Calculated properties

monoclinic aluminium sulphide (Al2S3) [C2/m, no. 12], (001) in-plane biaxial strain of -3%, no out-of-plane cell relaxation | rVV10 | lowest optical phonon at the zone centre (negative if imaginary): 48.17 cm⁻¹